Simulation summary

crystal; symmetry; functional; hole mass (harmonic mean over directions) [m_e]; shear modulus (Hill average) [GPa]; Young's modulus (Hill average) [GPa]; elastic constant C11 [GPa]; elastic constant C12 [GPa]
Sc₂InAlN₄; P4/mmm, no. 123; DFT-PBEsol; 0.284; 139.1; 338.9; 417.5; 75.08